{"formula": "argutite (GeO2)", "case": "substitutional manganese impurity at the germanium site (Mn_{Ge}), charge -1, spin 2, about D2h symmetry, nucleus: Ge with 6 O at 1.81 to 1.92 Å, 3.45 Å from the atom with the most spin, mean of 4 alike", "xc": "PBEsol on HSE06 geometries", "⁷³Ge quadrupolar coupling constant [MHz]": 29.6, "atomic spin population (Voronoi partitioning) [electrons]": 0.010}